We ran r²SCAN+rVV10 on Pt2NiCuAl2 in R3m (+6.75% shear strain between [1-100] and [11-20]) and found that its DOS near EF (about ±0.2 eV) is 0.472 states/eV per atom, its energy difference ΔE with respect to the unstrained lattice is 0.987 meV atom⁻¹ and its tangential stress is 0.323 GPa.
We ran DFT-HSE06 on Pb5C4Ge in I-4 and found that its DOS near EF (about ±0.2 eV) is 0.018 states/eV per atom.